First-principles data

Formula	Space group	System	Theory	Result
RaSrAuSi3(1 1 1) surface	Fmmm	-	r2SCAN	surface formation energy 0.65 J m-2
Ba24Ge7O36(CO4)	I-4m2	-	r2SCANh	D_calc 6.05 g cm⁻³; energy above the convex hull of competing phases 14 meV/atom
ScFeCo2	Fm-3m	-	r2SCAN	largest atomic magnetic moment 3.09 μ_B; net magnetization 1.11 T; unsigned degree of spin polarisation at EF 59 %; energy advantage of parallel spin alignment over the best alternative arrangement 208 meV per magnetic atom
YCu2Sb2	Cmcm	-	r2SCAN	D_calc 7.42 g cm⁻³; energy above the convex hull of competing phases 35 meV/atom; atomization energy per atom 3.93 eV per atom; electronic density of states at the Fermi level N(EF) 0.23 per eV per atom
Sn2(BF4)F3	P21/c	-	a fit to the RPA's screening (on r2SCAN's bands)	range-separation parameter of the model dielectric function 1.29 Å⁻¹
Y2SiS	I41/amd	-	r2SCAN	modulus of rigidity 55 GPa; modulus of elasticity in tension 133 GPa
Al4ZrO8(2 0 -1) surface	C2/m	-	r2SCAN	E_vac − E_VBM 8.15 eV
NaCa9Ti9TaSi10O50	P1	neutral O vacancy defect, oxygen-rich environment	r2SCAN+U	formation energy 5.82 eV
In10Ge2O19	Cmc2_1	-	HSE06	calculated VBM–CBM gap 2.41 eV
Hg2BeTe3	Cmc2_1	-	derived from HSE06, and from the study of doping limits (r2SCAN+rVV10, against HSE06's band edges)	Fermi energy range ΔEF between the two doping limits 1.43 eV
LiMg6Cu	I4/mmm	-	r2SCAN	net spin moment 0.00 μ_B/atom
Zr5C4	R-3m	-	PBEsol	D_calc 6.57 g cm⁻³; energy above the convex hull of competing phases 52 meV/atom; electronic density of states at the Fermi level N(EF) 0.45 per eV per atom
Cd2AuAlS4	I-42m	-	r2SCAN	cell volume per atom 23.0 A^3/atom
Ca3WO6	P21/c	-	r2SCAN+U	modulus of rigidity 70 GPa; modulus of elasticity in tension 178 GPa
chalcopyrite InAlAs2	-	-	the study of doping limits (r2SCAN, against HSE06's band edges)	E_CBM − E_pin for n-type doping -0.53 eV; p-type doping limit relative to the valence band maximum -0.34 eV
BiSbTe3	R3m	-	r2SCAN+rVV10	cell volume per atom 34.1 A^3/atom